Calculated properties

Crystal  Symmetry  System  Functional  Remark  Result
alpha-aluminum(III) oxide  R-3c  Ge-on-Al substitution (GeAl), charge -2, spin 1/2, about C3 symmetry, nucleus: Al with 6 O at 1.86 to 1.97 Å, 3.21 Å from the atom with the most spin  DD-PBE0 on HSE06 geometries  this charge is never the stable one  e²qQ/h of ²⁷Al 2.66 MHz; atomic spin population (Voronoi partitioning) 0.000 electrons
aluminium nitride (AlN)  -  Al-on-N antisite (AlN), charge -1, spin 1/2, about Cs symmetry, nucleus: Al with 3 N at 1.91 to 1.92 Å and 1 Al at 2.27 Å, 2.27 Å from the atom with the most spin  HSE06 hybrid DFT  -  e²qQ/h of ²⁷Al -2.51 MHz; quadrupole asymmetry parameter 0.24; atomic spin population (Voronoi partitioning) -0.001 electrons; spin-up minus spin-down s occupation in the atom's PAW sphere -0.003 electrons; site-projected net spin of p character (PAW sphere) -0.004 electrons; d-projected spin magnetization within the atom's PAW sphere 0.001 electrons